Computed values

- fluorite-type uranium dinitride: BEEF-vdW calculated widest gap near the Fermi level 0.698 eV, calculated gap between filled and empty levels 0.698 eV
- ZrNbNiSi2 (001) surface [No. 12], film thickness 8.2 Å: DFT (r2SCAN) work function 3.42 eV